DFT results

PBEsol predicts that Sn_Co in rhombohedral Mg2CrCo3S8 [R-3m] (1 in 6) (remark: not the ground state; doubtful) has a substitution energy of 0.25 eV.

rVV10 gives Ni2SeS3 [P-3m1] an average volume per atom of 16.9 A^3/atom.

HSE06 gives a monoclinic Na2HgF4(001) slab [C2/m] (10.2 Å film) a mean nearest-neighbour (NN) spacing of 2.231 angstrom, a vertical distance between the film's topmost and bottommost nuclei of 7.770 angstrom and a shortest interatomic distance d_min of 2.166 angstrom.

PBEsol gives Ce_Gd (site 2 of 3) in monoclinic Gd2O3 (1 in 12) a substitution energy of 0.79 eV.